DFT results

Within DD-r2SCANH, rhombohedral Ga$_{4}$AlBN$_{6}$ (#146) is found to have a calculated band gap of 4.67 eV. cubic Sr$_{2}$ScNbO$_{6}$ (#225) (in the Sr$_{2}$AlNbO$_{6}$ lattice) was studied in r2SCAN+D3(BJ)-ATM, where its calculated band gap equals 3.51 eV. Within HSE, Ag3VTe4 (P-43m) (-2% biaxial strain in the (110) plane) is found to have a calculated band gap of 1.30 eV. monoclinic Sn$_{2}$GeSiO$_{8}$ (#12) was studied in HSE, where its calculated band gap equals 3.46 eV. Within AM05, tetragonal AuAl$_{4}$Si (#123) is found to have a calculated band gap of 0.00 eV. Within DD-r2SCANH, orthorhombic Br$_{3}$F (#36) (P = 2 GPa) is found to have a calculated band gap of 3.29 eV. Sr5Sb2OTe (P4/mmm) (on the lattice of Ba5Sb2OTe) was studied in HSE, where its calculated band gap equals 1.62 eV. Within LDA, monoclinic Pb$_{5}$SnS$_{2}$Te$_{4}$ (#6) (-3.6% (100) biaxial strain) is found to have a calculated band gap of 0.19 eV. orthorhombic CaPtPb$_{2}$O$_{6}$ (#65) (+4.5% strain applied along the [100] axis) was studied in HSE, where its calculated band gap equals 0.00 eV. Within GGA-PBEsol, tetragonal Au$_{3}$Li (#123) (in the Au$_{3}$Zn lattice) is found to have a calculated band gap of 0.00 eV. Within B3LYP, Hg2Be2SSe3 (P3m1) (on the lattice of Cd2Be2SSe3) is found to have a calculated band gap of 1.36 eV. MgMnC2O6 (R-3) (-1.5% biaxial strain in the (10-10) plane) was studied in GGA-PBEsol, where its calculated band gap equals 2.06 eV.